r²SCAN+rVV10 predicts that C4H6O3S2 in P21/c has a m* of holes at 7° from the a-axis of 3.7 m_e, a hole effective mass along the b axis of 5.7 m_e and a hole effective mass at 7° from the normal to the ab plane of 22 m_e.